Calculations on BiFeO3 (P4mm) (+1.6% biaxial strain in the (001) plane, other dimensions held) with rev-vdW-DF2 yield an electron effective mass of 2.01 mₑ.